DFT results

Mo(CH$_{2}$CHCH$_{2}$)$_{4}$ on O/Mo(110) at an O precoverage of 9.1 atoms/nm², simulation cell of 1.75 nm² in the surface plane | RPBE//rev-vdW-DF2 (remark: the same calculation in rev-vdW-DF2 missed its lab check on clean surfaces) | adsorption energy E$_{ads}$ (negative = bound): 0.49 eV